First-principles data

LAK on r2SCAN geometries gives an O atom (bonded to 3 In and 1 Ga at 1.90 to 2.32 Å) in amorphous In-Ga oxide (In:Ga = 1:1) (defect-free, quenched sample 8) (remark: such values missed their lab check; a learned potential made the glass) a ¹⁷O quadrupole coupling constant (C_Q) of -2.74 MHz.
LAK on r2SCAN geometries gives an O atom (bonded to 1 In, 2 Ga and 1 Zn; 2.69 Å from the defect) at an O vacancy (charge +2; the missing O was bonded to 1 In, 1 Ga and 2 Zn; nearest metals Ga at 2.0 Å, Zn at 2.1 Å, Zn at 2.5 Å, In at 2.7 Å and Ga at 3.5 Å) in amorphous indium gallium zinc oxide with an atomic ratio of In:Ga:Zn = 1:3:2 (remark: such values missed their lab check; a learned potential made the glass; includes a lasting rearrangement of the glass) a ¹⁷O quadrupole coupling constant (C_Q) of 2.33 MHz.
HSE06 on r2SCAN geometries gives an O atom (of a hydroxyl; neighbours Zn at 2.03 Å (which has 4 O), Ga at 2.04 Å (5 O), Zn at 2.15 Å (4 O); H at 0.970 Å; 0.97 Å from the defect) at interstitial H (charge -1; as a hydroxyl; nearest metals Ga at 2.4 Å, Zn at 2.4 Å, Zn at 2.5 Å, Ga at 3.0 Å and Ga at 3.4 Å) in amorphous Ga-Zn-O with Ga:Zn = 2:1 (remark: such values missed their lab check; a learned potential made the glass; metals trap two of the electrons; includes a lasting rearrangement of the glass) a ¹⁷O quadrupole coupling constant (C_Q) of -5.58 MHz and an asymmetry parameter η of the electric field gradient tensor of 0.61.
LAK on r2SCAN geometries gives an O atom (bonded to 1 In, 1 Ga and 1 Zn; to 1 In, 1 Ga and 2 Zn without the defect; 2.63 Å from the defect) at an O vacancy (charge +2; the missing O was bonded to 3 In and 1 Zn; nearest metals In at 2.2 Å, In at 2.4 Å, In at 2.4 Å, Zn at 2.9 Å and Ga at 3.5 Å) in amorphous indium gallium zinc oxide with an atomic ratio of In:Ga:Zn = 2:1:1 (remark: such values missed their lab check; a learned potential made the glass; includes a lasting rearrangement of the glass) a ¹⁷O quadrupole coupling constant (C_Q) of 4.86 MHz.